| formula | symmetry | case | method | remark | formation enthalpy [eV/atom] | lab value |
|---|---|---|---|---|---|---|
| TaNb2Ag6 | R-3m | - | SOGGA | - | 0.2 | - |
| tetragonal Cu5Zn2Al | I4/mmm, no. 139 | - | HSE06 | doubtful: it includes the strain energy of another functional's geometry | -0.1 | - |
| monoclinic GeSi13 | Cm, no. 8 | - | LDA | doubtful: it includes the strain energy of another functional's geometry | 0.0 | - |
| triclinic Cu4Si2Te5Se | P1, no. 1 | - | PBEsol | - | -0.1 | - |
| Hg2STe | I-42d | - | HSE06 | doubtful: it includes the strain energy of another functional's geometry | -0.2 | - |
| hexagonal La2Rh3Ge | P6_3/mmc, no. 194 | - | r2SCAN | - | -0.8 | - |
| monoclinic BaSiS3 | C2/m, no. 12 | - | MACE-MPA-0 (machine-learned potential) | - | -1.3 | - |
| orthorhombic CdSe | Pmmn, no. 59 | - | r2SCAN-L | doubtful: it includes the strain energy of another functional's geometry | -0.6 | CdSe (α, P63mc): formation enthalpy = -142 kJ/mol (298.15 K, third-law evaluation of vapour pressures, Knudsen torsion effusion) |
| HfFeB4 | Cmmm | - | r2SCAN | - | -0.6 | - |
| cubic YScAgZn | F-43m, no. 216 | - | PBEsol | - | -0.3 | - |
| rhombohedral HgIn4As4Se | R3m, no. 160 | - | r2SCAN+D3(BJ)+SOC | doubtful: it includes the strain energy of another functional's geometry | -0.4 | - |
| tetragonal Co2WSi2 | I4/mmm, no. 139 | - | HSE06 | doubtful: it includes the strain energy of another functional's geometry | 0.0 | - |
| Ba2SeTe | R-3m | - | PBEsol+D3 | doubtful: it includes the strain energy of another functional's geometry | -2.0 | - |
| orthorhombic BaAuSn | Imm2, no. 44 | - | r2SCAN+SOC | doubtful: it includes the strain energy of another functional's geometry | -0.8 | - |
| tetragonal VPtGa | I4mm, no. 107 | - | LDA | doubtful: it includes the strain energy of another functional's geometry | -0.5 | - |
| tetragonal AgZn2Ga | P4/mmm, no. 123 | - | r2SCAN | - | 0.0 | - |
| trigonal Li2RuBr6 | P-31m, no. 162 | sheet, 1 layer | LDA | doubtful: it includes the strain energy of another functional's geometry | -1.1 | - |
| monoclinic Nb2MoWSe8 | Pm, no. 6 | - | optB88-vdW | doubtful: it includes the strain energy of another functional's geometry | -0.7 | - |
| tetragonal SrIr2SnSb | P4/nmm, no. 129 | - | rSCAN | doubtful: it includes the strain energy of another functional's geometry | -0.6 | - |
| Ti5Ga2N3 | R-3m | - | HSE06 | - | -1.4 | - |
| monoclinic CdSr4O5 | C2/m, no. 12 | - | MS0 | doubtful: it includes the strain energy of another functional's geometry | -2.5 | - |
| orthorhombic Pb2Si3Ge5 | Imm2, no. 44 | - | r2SCAN | - | 0.2 | - |
| tetragonal In2S3 | I4_1/amd, no. 141 | - | LDA | doubtful: it includes the strain energy of another functional's geometry | -0.7 | formation enthalpy = -355.6 kJ/mol (298 K) |
| Ag4Al3GaTe8 | Cm | - | PBEsol | - | -0.2 | - |
| tetragonal Pt8Sn | I4/mmm, no. 139 | - | PET-MAD-S 1.6 (machine-learned potential) | - | -0.2 | - |
| monoclinic AgCu4 | C2/m, no. 12 | - | r2SCAN+D3(BJ)-ATM | - | 0.1 | - |
| tetragonal Be2SnSiP4 | I-4, no. 82 | - | SCAN+rVV10 | doubtful: it includes the strain energy of another functional's geometry | -0.4 | - |
| trigonal MoVC2 | P-3m1, no. 164 | - | LDA | - | -0.1 | - |
| hexagonal Mg3CuAl3Ge2 | P-62m, no. 189 | - | r2SCAN+D3(BJ) | - | -0.2 | - |
| monoclinic ZrTiSeTe3 | Pm, no. 6 | - | rVV10 | - | -0.8 | - |
| Cd2GeAs4 | Pnma | - | optB88-vdW | doubtful: it includes the strain energy of another functional's geometry | -0.1 | - |
| hexagonal La3RhPt2Sn3 | P-62m, no. 189 | - | MS-PBEl | doubtful: it includes the strain energy of another functional's geometry | -1.1 | - |